When the prereaction complex for gas-phase formation of SiH$_3$OCHO and HN(CH$_3$)$_2$ from SiH$_3$N(CH$_3$)$_2$ and HCOOH by protonolysis (singlet) is calculated with PBE0-D3(BJ)//ωB97X-D3(BJ) (remark: not checked against measurements), the enthalpy at 298 K relative to the separated reactants is -42.4 kJ/mol. We ran LAK on r2SCAN geometries on an O atom (bonded to 2 Ga and 2 Zn at 1.87 to 2.36 Å) in InGaZnO$_4$ in the amorphous phase (defect-free, quenched sample 5) (remark: such values missed their lab check; a learned potential made the glass) and found that its quadrupole coupling C_Q of ¹⁷O is -3.39 MHz.